DFT results

r2SCAN gives the monoclinic RbV₄O₁₀ (0 0 1) surface (C2/m, #12) a work function of 5.34 eV.